Computed values

When Ga solute in Hf [P63/mmc, hexagonal] is calculated with r2SCAN (remark: this method missed its lab check on differences between solutes), the equilibrium vacancy-mechanism diffusion activation energy Q, measured from its lowest-energy site is 3.36 eV.

When Ca solute in Al [Fm-3m, cubic] is calculated with r2SCAN (remark: this method missed its lab check on differences between solutes), the equilibrium vacancy-mechanism diffusion activation energy Q, measured from its lowest-energy site is 1.16 eV.